Calculated properties

Crystal & Symmetry & System & experiment & Theory & Result \\
\hline
Al2SiTe & I-42d & - & - & hybrid DFT (HSE06) & theoretical direct gap E$_g$^dir 1.59 eV; theoretical SOC-corrected band gap 1.47 eV \\
Rb2TeSe2 & Cmc21 & - & - & hybrid DFT (HSE06) & theoretical direct gap E$_g$^dir 1.54 eV; theoretical SOC-corrected band gap 1.41 eV \\
Mg2AsN3 & Cmc21 & - & - & hybrid DFT (HSE06) & theoretical direct gap E$_g$^dir 4.22 eV; theoretical SOC-corrected band gap 4.10 eV \\
cubic lanthanum nickel antimonide (LaNiSb) & F$\bar{4}$3m, cubic & - & - & hybrid DFT (HSE06) & theoretical direct gap E$_g$^dir 1.45 eV \\
tetragonal ordered ZnTe$_{0.2}$Se$_{0.8}$ & I$\bar{4}$m2, tetragonal & - & - & HSE06+D3 & theoretical direct gap E$_g$^dir 2.17 eV; theoretical SOC-corrected band gap 1.94 eV; volumetric mass density 5.50 g/cm^3; energy above the lowest-energy combination of other phases 13 meV/atom \\
trigonal Hf$_2$N$_2$S & P$\bar{3}$m1, trigonal & - & - & hybrid DFT (HSE06) & theoretical direct gap E$_g$^dir 2.99 eV \\
orthorhombic bismuth zinc oxide (Bi$_2$ZnO$_5$) & Pbca, orthorhombic & - & - & hybrid DFT (HSE06) & theoretical direct gap E$_g$^dir 1.40 eV \\
O3-NaScO$_2$ & - & - & - & hybrid DFT (HSE06) & theoretical direct gap E$_g$^dir 6.54 eV \\
orthorhombic lithium tantalum oxide (LiTa$_3$O$_8$) & Pma2, orthorhombic & nonmagnetic calculation & - & r2SCANh & theoretical direct gap E$_g$^dir 4.36 eV; volumetric mass density 7.68 g/cm^3 \\
BeGeP2 & I-42d & - & - & hybrid DFT (HSE06) & theoretical direct gap E$_g$^dir 1.90 eV \\
tetragonal Os-Sn compound Os$_2$Sn$_3$ & P$\bar{4}$c2, tetragonal & - & - & hybrid DFT (HSE06) & theoretical direct gap E$_g$^dir 0.63 eV; volumetric mass density 12.82 g/cm^3; energy above the lowest-energy combination of other phases 126 meV/atom \\
tetragonal Sr$_2$CuCrO$_3$S & P4/nmm, tetragonal & - & - & HSEsol & theoretical direct gap E$_g$^dir 2.96 eV; volumetric mass density 5.44 g/cm^3; energy above the lowest-energy combination of other phases -1 meV/atom \\
cubic strontium zirconium oxide (Sr$_6$ZrO$_8$) & Fm$\bar{3}$m, cubic & - & - & r2SCAN+rVV10 & theoretical direct gap E$_g$^dir 4.29 eV \\
CuAu-type In$_{0.5}$Ga$_{0.5}$As & - & - & In0.5Ga0.5As (alloy, F-43m): band gap = 0.75 eV & r2SCAN+rVV10 & theoretical direct gap E$_g$^dir 0.35 eV \\
orthorhombic gallium antimonate & Cmmm, orthorhombic & - & - & hybrid DFT (HSE06) & theoretical direct gap E$_g$^dir 3.05 eV \\
tetragonal calcium lead selenide (CaPbSe$_2$) & P4/mmm, tetragonal & - & - & hybrid DFT (HSE06) & theoretical direct gap E$_g$^dir 1.02 eV \\